Task: estimate the PBE result for ordered Zr0.5Ti0.5H (Pm) (-0.75% (001) biaxial strain).
Answer: volume 11.5 Å³/atom

Task: estimate the MACE-MPA-0 (machine-learned potential) result for B2AsSb (P-4m2) (remark: without LO-TO splitting).
Answer: ω_max(Γ) 492 1/cm

Task: estimate the SCAN result for rammelsbergite (NiAs2) (Pnnm) (+0.8% biaxial strain in the (001) plane).
Answer: DOS within ~0.2 eV of EF 0.382 states/eV per atom

Q: What does HSEsol give for Sc2ZnSiO6 (P2_1/c) (applied [100]–[010] shear of +1.5%)?
A: The calculated minimum vertical band gap is 6.274 eV.

Task: estimate the GW (G0W0@PBE) result for rocksalt caesium fluoride (Fm-3m).
Answer: calculated Eg 8.27 eV
In experiments on it, the band gap is 9.9 eV (rocksalt).

Task: estimate the mBJ result for spinel dimagnesium silicate (ε_[110] = -1.6%, uniaxial).
Answer: electron band mass 0.45 m_e

Task: estimate the PBEsol result for Rb2AgTiF6 (Fm-3m).
Answer: volume 16.4 Å³/atom

Task: estimate the LDA result for Y3AlN4 (R-3m) (on the lattice of Y3ScN4).
Answer: G_VRH 74.55 GPa, aggregate Young's modulus Y (VRH) 192.3 GPa, C11 274.5 GPa, C12 118.0 GPa and C13 62.22 GPa

Q: What does HSE06 give for ordered Si1.5Ge1.5N4 (Pm)?
A: The calculated minimum vertical band gap is 4.715 eV.

Q: What does RPBE+D3 give for InB3N4 (P-43m)?
A: The volume is 8.1 Å³/atom.

Q: What does PBEsol give for InBSeF4 (F-43m) (remark: doubtful; without LO-TO splitting)?
A: The ω_max(Γ) is 1022 1/cm.

Q: What does PBE give for GdCo4B4 (P42/nmc) (+2.4% uniaxial strain along [110], other dimensions held)?
A: The magnetic moment per atom is 0.81 Bohr magnetons per atom.